{"compound": "orthorhombic CsPb₂F₇", "space_group": "Cmmm", "method": "r2SCAN", "Bader volume averaged over Cs sites [Å^3]": 36.8, "Bader volume averaged over Pb sites [Å^3]": 16.1, "Bader volume averaged over F sites [Å^3]": 16.5}
{"compound": "PoI2Br6", "space_group": "C2/c", "method": "r²SCAN+rVV10", "Bader volume averaged over Po sites [Å^3]": 22.0, "Bader volume averaged over I sites [Å^3]": 42.1, "Bader volume averaged over Br sites [Å^3]": 38.5}
{"compound": "Mn2Te3Se", "space_group": "Pm", "method": "r²SCAN+rVV10", "Bader volume averaged over Mn sites [Å^3]": 11.8, "Bader volume averaged over Te sites [Å^3]": 32.5, "Bader volume averaged over Se sites [Å^3]": 28.1}
{"compound": "rhombohedral Sc₂FeRu₃", "space_group": "R3̄m", "method": "r2SCAN", "Bader volume averaged over Sc sites [Å^3]": 10.8, "Bader volume averaged over Fe sites [Å^3]": 13.5, "Bader volume averaged over Ru sites [Å^3]": 19.9}